{"compound": "Ag2GaGeSe4", "space_group": "I-4, #82", "method": "r2SCAN+rVV10", "DOS at E_F [per eV per atom]": 0.51}
{"compound": "FePt5As", "space_group": "P4/mmm, #123", "method": "DFT-r2SCAN", "DOS at E_F [per eV per atom]": 0.23}
{"compound": "CaMgAuIn", "space_group": "Cmc21, #36", "method": "DFT-r2SCAN", "DOS at E_F [per eV per atom]": 0.41}
{"compound": "Ni2GaGe3", "space_group": "C2221", "method": "DFT-r2SCAN", "DOS at E_F [per eV per atom]": 0.23}
{"compound": "γ-FeSi2", "method": "DFT-r2SCAN", "DOS at E_F [per eV per atom]": 0.76}
{"compound": "K2Ni2USe4", "space_group": "P-1, #2", "method": "DFT-r2SCAN", "DOS at E_F [per eV per atom]": 0.26}
{"compound": "Sr4CaSi3", "space_group": "I4/mcm", "method": "DFT-r2SCAN", "DOS at E_F [per eV per atom]": 0.15}
{"compound": "Sc3Ga4", "space_group": "I4/mmm", "method": "DFT-r2SCAN", "DOS at E_F [per eV per atom]": 0.60}